Simulation summary

Calculations on GaN:Mg ([Mg] = 10^15.8 cm⁻³, growth temperature 1250 °C, anion share 0.9) with VASP (PBEsol with hybrid band edges) yield an acceptor energy level of 0.529 eV.

With VASP (PBEsol with hybrid band edges), we obtain for Cu2O, doped with 10^19.6 cm⁻³ Mg, grown at 1100 °C with anion share 1 and 10^−0.5 bar of hydrogen, annealed at 550 °C (remark: hydrogen from H2 or its compound with the anion, whichever gives it the lower chemical potential) an acceptor energy level of 0.145 eV.